Calculations on the reaction Ir(CH2CHCHCH2)(Cp)* + O* → Ir(CH2CHCHCH2)* + cyclo[CH(O)CHCHCHCH]* on Ir(111) with optB88-vdW//rev-vdW-DF2 (remark: the same calculation in rev-vdW-DF2 missed its lab check; the path may rise further; only an estimate, as no saddle converged) yield an E_act vs. separately adsorbed reactants of 1.01 eV. With r²SCAN+rVV10//rev-vdW-DF2, we obtain for the O*-assisted transformation of Rh(acac)3* into Rh(CH₃C(O)CHC(CH₂)O)(acac)2* and OH* on Rh(211) (acac: acetylacetonate) (remark: the same calculation in rev-vdW-DF2 missed its lab check; the slab's lower magnetic state isn't used) an E_act vs. separately adsorbed reactants of 0.91 eV.